- Sn3Ge5S2Se4Te2 (space group No. 107): rMS-RPBEl (remark: doubtful: it includes the strain energy of another functional's geometry) formation energy referenced to the P4mm phases of Sn4SSe2Te and Ge4SSe2Te -5.849 meV atom⁻¹